Computed values

BCl3 adsorbed on Ge(100)-(2×1), with one Cl on each dimer atom, coverage 0.78 per nm², intact
functional: r²SCAN+rVV10
E_def,surf: 0.00 eV
distortion energy of the adsorbate, E_dist,ads: 0.00 eV
interaction term of the adsorption energy, with adsorbate and surface in their deformed geometries: -0.25 eV
non-local van der Waals contribution to the adsorption energy: -0.18 eV
ΔZPE_ads: 0.01 eV
highest harmonic vibrational frequency of the adsorbate: 948 cm-1

beta-N₄Si₃, point defect Ti_Si, total magnetic moment 1 μB for q = -1 and 2 μB for q = -2
functional: HISS + one-dimensional multiphonon theory with HSE06 coupling
remark: other routes probably dominate; depends on where the coupling is taken; such values missed their lab check badly, and real capture can be far faster
direct nonradiative multiphonon electron capture cross section at T = 300 K, initial charge state -1: 3e-20 cm²

reaction TaF5(g) + 5 [Al(CH3)2Cl]2(g) → Ta(s) + 5 Al(CH3)2F(g) + 5 Al(CH3)Cl2(g) + 5 CH3(g)
functional: RPBE//rev-vdW-DF2
remark: this method missed its lab check, putting depositions too far uphill
E_elec(products) − E_elec(reactants): 12.37 eV
Gibbs free energy of reaction at 200 °C and 1 bar partial pressure of each gas: 4.39 eV
Gibbs free energy of reaction at 300 °C and 1 bar partial pressure of each gas: 2.90 eV
Gibbs free energy of reaction at 400 °C and 1 bar partial pressure of each gas: 1.43 eV

gas-phase reaction Ir(C5Me5)(chd) → Ir(C5Me5) + chd, chd: 1,3-cyclohexadiene
functional: a collision-limit estimate on ωB97M-V//PBE0-D3(BJ)
remark: not checked against measurements
upper bound on log10(k∞/s⁻¹) at 200 °C: -28.1
upper bound on log10(k∞/s⁻¹) at 300 °C: -19.4
upper bound on log10(k∞/s⁻¹) at 400 °C: -13.3

formation of the SiHCl₂⁺/SiCl₃⁻ ion pair in electron collisions with free Si₂HCl₅ molecules, parent molecule: pentachlorodisilane
functional: CCSD(T)//ωB97X-D3(BJ)
remark: not checked against measurements
0 K thermochemical threshold energy: 8.18 eV

two-atom system of uncharged Sr and Y in free space, μ < 0 if Y is δ−, lowest-energy electronic solution found
functional: scalar-relativistic r²SCAN
electric dipole moment at an internuclear distance of 0.7 Å: -0.35 D
electric dipole moment at an internuclear distance of 0.8 Å: -0.34 D
electric dipole moment at an internuclear distance of 0.9 Å: -0.24 D
electric dipole moment at an internuclear distance of 1 Å: -0.10 D
electric dipole moment at an internuclear distance of 1.1 Å: -0.28 D
electric dipole moment at an internuclear distance of 1.2 Å: -0.17 D

gaseous NbS2, name: niobium disulfide
functional: ωB97M-V without VV10//ωB97X-D3(BJ)
magnitude of the dipole moment: 5.57 D

Sc-O bond breaking by HF₂⁻(aq) in Sc₂O₃ modeled as a Sc(OH)F(H₂O)-OSc(OH)₂(H₂O) cluster, 3 additional explicit water molecules, 1 M etchant, pathway in which the metal first binds the incoming group
functional: ωB97M-V/C-PCM//B3LYP-D4
remark: this method missed its lab check; includes the metal's uptake of water; the metal may hold too few waters; forms with a further bridge, which can be much lower, were left out
Gibbs energy change ΔG for forming the prereaction complex from the separated reactants at 25 °C: -66.7 kJ/mol
free energy of the Sc–F bond-forming transition state TS1 relative to the isolated reactants at 25 °C: -66.8 kJ/mol
ΔG for forming the first intermediate, with the bond unbroken and a new non-water ligand on the metal, from the separate reactants at 25 °C: -147.6 kJ/mol
ΔG_TS2 relative to the free reactants (Sc-F bond forming, T = 25 °C): -106.4 kJ/mol
relative Gibbs energy ΔG of INT2 (bond uncleaved, incoming non-water group bound to the metal, 25 °C, separated reactants as zero): -175.4 kJ/mol
G_rel of the 3rd TS (Sc-O bond-breaking step, T = 25 °C, zero at isolated reactants): -112.4 kJ/mol

Sc impurity at the (101̄1) symmetric tilt boundary with [12̄10] tilt axis in hexagonal close-packed Ru, one impurity atom per 0.66 nm²
functional: DFT-r2SCAN
remark: this method missed its lab check
minimum segregation energy over all sites, relative to a substitutional site in bulk Ru (negative if bound): -0.47 eV

bare Mo(110) versus amorphous SiO2 with 4.1 OH per nm², initial uptake of Mo(CO)6 after the inhibitor aniline (100 Pa; a layer with a one-molecule gap in each cell wherever it stays), precursor at 10 Pa
functional: transition-state theory on rev-vdW-DF2//r²SCAN+rVV10 (no better than guessing on published processes)
remark: this method missed its lab check on sticking probabilities; first steps on ideal surfaces, not a film's selectivity; one patch of a glass that a learned potential made; the slab has a lower form; this approach missed its lab check on selectivity; uptake on Mo(110) may be too high
log10 of the ratio of the uptake rate on Mo(110) to that on SiO₂ at 150 °C: 11.6
log10 of the ratio of the uptake rate on Mo(110) to that on SiO₂ at 250 °C: 10.3
log10 of the ratio of the uptake rate on Mo(110) to that on SiO₂ at 350 °C: 9.3

H/Si₀.₅Ge₀.₅(100)-(2×1) at a coverage of one H on each dimer atom, etch step (*GeH)(*Si)2SiH + H2O(g) → (*Si)2SiH(OH) + *GeH2 (H2O breaking the Si-Ge dimer bond), reacting Si initially bonded to H (1.49 Å), Si (2.35 Å), Si (2.36 Å) and Ge (2.46 Å), breaking the 2.46 Å bond, cell area 1.22 nm²
functional: HSE06-D3(BJ)//r²SCAN+rVV10 with a ωB97M-V cluster correction
remark: not checked against measurements; one random arrangement of the alloy
energy of adsorption before reaction (negative = favourable): -0.19 eV
reaction energy ΔE_r (product relative to isolated reactants): -0.77 eV

B solute diffusion in the bcc Mo lattice
functional: DFT-PBEsol
remark: the same calculation in r2SCAN missed its lab check
substitutional boron energy relative to the most stable boron state there: 0.19 eV
energy penalty for interstitial occupancy by B relative to its most stable state there: 0.00 eV

antipolar Pbca ZrO₂ (100) slab in vacuum (6 cation layers), O exchanged for NH on both surfaces at 2 per 27 Å² each, indexed to lattice parameters 10.1, 5.3 and 5.1 Å
functional: one-shot HSE06 on r²SCAN+rVV10 orbitals and geometries
remark: not checked against measurements
surface energy σ (mean of both faces, relative to the crystal and free NH3 and H2O at 0 K): 2.8 J/m^2
ΔE vs. bulk m-phase (P21/c) and free NH₃ and H₂O at 0 K: 823.0 meV per cation
bulk energy of the parent phase with respect to monoclinic P21/c bulk: 54.5 meV per cation
reaction energy ΔE per replacement of O with NH on the pristine film, consuming NH₃ and releasing H₂O (negative if favourable): 0.840 eV

Si-O cleavage by aqueous HF/CH3COOH in a Si(OH)₃-OSiH₃ cluster representing SiO₂, 1 M pre-complexed etchant, +3 explicit H2O, associative route
functional: LC-ωPBE-D3(BJ)/SMD//B3LYP-D4
remark: this method missed its lab check; a structure keeps a stray imaginary mode
relative free energy at 25 °C of the adduct formed as the second intermediate, with the sum of the isolated reactants set to zero: 18.3 kJ/mol

bare W(110), Cl atom (bonded to 3 W of the surface; one of 3 alike) of reacted MoCl5 (split into Cl2Mo (on W) and 3 × Cl (on W)), coverage 0.88 per nm²
functional: PBEsol ΔSCF on r²SCAN+rVV10 geometries
remark: not checked against measurements; other products may be lower
Cl 2p3/2 BE shift (after adding the work function of the surface without adsorbates, reference: Cl attached to H in HCl vapor): -2.94 eV

In5 cluster on H-terminated Si(111) (one H per top Si atom), lowest-energy flat-lying configuration
functional: r²SCAN+rVV10
remark: the flat form may be barely stable, or a saddle
shortest In-In internuclear distance in the cluster: 2.84 angstrom
nearest-neighbor distance to a surface H atom: 2.39 angstrom
overall charge state of the cluster from Bader charge analysis: 0.29 e
Hirshfeld-partitioned net spin moment on the supported cluster: 0.9 Bohr magnetons
adhesion energy relative to the free cluster frozen in its supported geometry (positive = bound): 0.77 eV

substitutional F on the O site in amorphous Ga-Zn-O (Ga:Zn = 2:1), on a threefold-coordinated O site with Ga (1.81, 1.88 Å) and Zn (1.99 Å) neighbors in the pristine host
functional: HSE06 (relaxed in HSE06)
remark: a learned potential made the glass; not checked against measurements; one site in one model
trap depth E_c − E_t (1+/1−): 0.00 eV

gas-phase oxidative addition Rh(MeCp) + NH3 → RhH(MeCp)(NH2)
functional: ωB97X-D3(BJ)
interatomic distance of the former N–H bond in the product: 2.32 angstrom
Mayer bond order (MBO) of the cleaved N–H bond in the product: 0.06
new Rh–N bond length in the product: 1.88 angstrom
Rh–N Mayer bond order in the product (new bond): 1.01
new Rh–H bond length in the product: 1.57 angstrom
Rh–H Mayer bond order in the product (new bond): 0.89

gas-phase dissociative ionization e⁻ + InH2(NEtMe) → InH2⁺ + NEtMe + 2 e⁻
functional: CCSD(T)//ωB97X-D3(BJ)
remark: not checked against measurements
0 K thermochemical threshold energy: 9.47 eV

the aqueous conversion of [Cu(C7H5O2)(H2O)5]⁺ (octahedral, doublet, ligand bound by 1 carboxyl O) to [Cu(C7H5O2)(H2O)4]⁺ (square pyramidal, doublet, ligand bound by 1 carboxyl O), balanced by liquid water; ligand, in any protonation state: benzoate
functional: LC-ωPBE-D3(BJ)/SMD//B3LYP-D4 with no outer waters
remark: not checked against measurements
ΔG⦵ at 25 °C: -3.9 kJ/mol

a-InGaZnO₄ at a low density of 5.53 g/cm³, O atom (bonded to 2 Ga and 1 Zn; 3.87 Å from the defect) at an O vacancy (charge 0; the missing O was bonded to 1 In, 1 Ga and 1 Zn; nearest metals Zn at 2.2 Å, In at 2.2 Å, Ga at 2.6 Å, Zn at 3.2 Å and Zn at 3.3 Å)
functional: DFT-r2SCAN
remark: not checked against measurements; a learned potential made the glass; it may ionize in a larger cell; with the core hole its sign may differ
initial-state contribution to the O 1s binding energy shift from the average over O atoms in the defect-free film: 0.07 eV
initial-state O 1s core-level shift (CLS) from the same atom's binding energy in the pristine structure: -0.14 eV

reaction 6 Al(C2H5)3(g) + Ru(CO)4(g) → RuAl6(s) + 9 C2H4(g) + 9 C2H6(g) + 4 CO(g)
functional: CCSD(T) with measured sublimation enthalpies and rev-vdW-DF2's formation energy of the solid
enthalpy change of the reaction at 298 K: -0.89 eV

hydroxylated monoclinic HfO₂(1̄11) (2.3 terminal OH nm⁻², 2.3 bridging OH nm⁻²), etch step *Hf + *OH + HCl(g) → *Hf-Cl + H2O(g) (HCl turning OH into H2O), 1.31 nm² surface cell
functional: r²SCAN+rVV10
atomic charge of the reacting O atom at the transition state from Bader analysis: -1.30 e
atomic charge of the reacting Cl atom at the transition state from Bader analysis: -0.59 e
atomic charge of the reacting H atom at the transition state from Bader analysis: 0.51 e

alpha-Al₂O₃, point defect Co_Al, defects with charge -1 and 3 unpaired electrons, no phonon scattering by free carriers, mean over crystal directions
functional: r²SCAN + T-matrix and Boltzmann transport
remark: this method missed its lab check on dopants that give free carriers; the defect's scattering is probably a little low; leaves out scattering by the defect's spin or reorientation
threshold defect concentration (10% decrease in lattice thermal conductivity κ_lat, 300 K): 4.7e+19 cm^-3